## Zr3PtS6Se2 (space group No. 156)
vdW-DF-C09 results
hole mass (harmonic mean over directions): 1.748 m_e